{"compound": "monoclinic ZrO2", "space_group": "P21/c", "system": "Cl on O's site next to a vacancy of O, charge -2, spin 1/2, on the O site with 4 Zr at a mean 2.21 Å and the O site with 3 Zr at a mean 2.09 Å, about C1 symmetry, nucleus: Zr with 6 O at 2.10 to 2.30 Å, with the most spin", "method": "PBEsol on HSE06 geometries", "remark": "not checked against measurements", "quadrupole interaction constant eQV_zz/h for zirconium-91 [MHz]": -30.8}